| Compound | Symmetry | Method | Remark | Energy of mixing from CsK3 and CsNa3 in the P4/mmm structure [meV/atom] |
|---|---|---|---|---|
| ordered Cs<sub>0.25</sub>K<sub>0.25</sub>Na<sub>0.5</sub> | P4/mmm, No. 123 | SCAN | doubtful: it includes the strain energy of another functional's geometry | -0.180 |